DFT results

Cs2VO(P2O7) (#62) | r2SCAN+U | pressure coefficient of the band gap dE_g/dP 22.9 meV/GPa | theoretical V(dE_g/dV) -0.68 eV | theoretical aV (lowest direct gap) -0.68 eV | d ln μ/d ln V of the magnetic moment μ 0.06 | incompressibility K 29.6 GPa
AgInSiSe4 (I-4) | r2SCAN+rVV10 | pressure coefficient of the band gap dE_g/dP 97.7 meV/GPa | theoretical V(dE_g/dV) -3.30 eV | theoretical aV (lowest direct gap) -0.85 eV | incompressibility K 33.8 GPa
Bi2ZrS5 (#63) | r2SCAN+rVV10 | pressure coefficient of the band gap dE_g/dP -79.8 meV/GPa | theoretical V(dE_g/dV) 3.75 eV | theoretical aV (lowest direct gap) 0.90 eV | incompressibility K 47.0 GPa
Ti3W2O12 (#60) | r²SCAN | pressure coefficient of the band gap dE_g/dP 40.1 meV/GPa | theoretical V(dE_g/dV) -2.30 eV | theoretical aV (lowest direct gap) -3.09 eV | incompressibility K 57.5 GPa
BaGa(BO3)F2 (#176) | r²SCAN | pressure coefficient of the band gap dE_g/dP 72.1 meV/GPa | theoretical V(dE_g/dV) -5.22 eV | theoretical aV (lowest direct gap) -4.96 eV | incompressibility K 72.4 GPa
NiC8H12S4 (#2) | r2SCAN+rVV10 | pressure coefficient of the band gap dE_g/dP -136 meV/GPa | theoretical V(dE_g/dV) 1.55 eV | theoretical aV (lowest direct gap) 1.55 eV | incompressibility K 11.4 GPa
AgWAsO6 (#163) | r²SCAN | pressure coefficient of the band gap dE_g/dP -81.3 meV/GPa | theoretical V(dE_g/dV) 5.11 eV | theoretical aV (lowest direct gap) 4.55 eV | incompressibility K 62.8 GPa
SiAs4Te7 (#164) | r2SCAN+rVV10 | pressure coefficient of the band gap dE_g/dP -118 meV/GPa | theoretical V(dE_g/dV) 3.79 eV | theoretical aV (lowest direct gap) 2.75 eV | incompressibility K 32.0 GPa
ErBi2O4I (P4/mmm) | r²SCAN (remark: 4f levels left out) | pressure coefficient of the band gap dE_g/dP 106 meV/GPa | theoretical V(dE_g/dV) -7.20 eV | theoretical aV (lowest direct gap) -7.99 eV | incompressibility K 67.8 GPa
BaSnF4 (#38) | r²SCAN | pressure coefficient of the band gap dE_g/dP -83.4 meV/GPa | theoretical V(dE_g/dV) 3.44 eV | incompressibility K 41.2 GPa
HfNF (#14) | r²SCAN | pressure coefficient of the band gap dE_g/dP 1.0 meV/GPa | theoretical V(dE_g/dV) -0.15 eV | theoretical aV (lowest direct gap) -0.33 eV | incompressibility K 148 GPa
K2SmP2S7 (#5) | r2SCAN+rVV10 (remark: 4f levels left out) | pressure coefficient of the band gap dE_g/dP 5.4 meV/GPa | theoretical V(dE_g/dV) -0.08 eV | theoretical aV (lowest direct gap) -0.20 eV | incompressibility K 15.1 GPa
C4H14CdCl4N2 (#14) | r2SCAN+rVV10 | pressure coefficient of the band gap dE_g/dP 39.1 meV/GPa | theoretical V(dE_g/dV) -0.95 eV | theoretical aV (lowest direct gap) -1.25 eV | incompressibility K 24.4 GPa
Pr5As2O10Cl (C2/m) | r²SCAN (remark: 4f levels left out) | pressure coefficient of the band gap dE_g/dP 10.0 meV/GPa | theoretical V(dE_g/dV) -0.91 eV | theoretical aV (lowest direct gap) -2.56 eV | incompressibility K 91.4 GPa
Sn2WO5 (#14) | r2SCAN+rVV10 | pressure coefficient of the band gap dE_g/dP -69.2 meV/GPa | theoretical V(dE_g/dV) 2.05 eV | theoretical aV (lowest direct gap) 1.74 eV | incompressibility K 29.6 GPa
CuSO4 (#11) | r2SCAN+rVV10 | pressure coefficient of the band gap dE_g/dP -67.1 meV/GPa | theoretical V(dE_g/dV) 1.71 eV | theoretical aV (lowest direct gap) 1.87 eV | d ln μ/d ln V of the magnetic moment μ -0.05 | incompressibility K 25.5 GPa